First-principles data

crystal	space group	system	functional	remark	result	measured
U-Fe-Al compound UFe4Al	F-43m	-	DFT-r2SCAN	doubtful	energy of formation 0.02 eV/atom	-
Mn-Zn compound MnZn	P4/mmm	120° spiral spin structure	DFT (LDA)	-	density of states within about 0.4 eV of the Fermi level 1.024 states/eV per atom; largest spin moment on one atom 2.607 μB; energy relative to the parallel start 106.7 meV per Mn atom	Mn0.50Zn0.50 (alloy, β1, CsCl type, Pm-3m): ordered moment 3.4 μB (for Mn, canted, total Mn moment, neutron diffraction)
La2OIBr	C2/m	-	r2SCAN+D3(BJ)	-	density of states within about 0.2 eV of the Fermi level 0.884 states/eV per atom	-
Ge7Se6Te	C2/m	-	PET-OMat-S (machine-learned potential)	-	volume 23.4 Å³/atom	-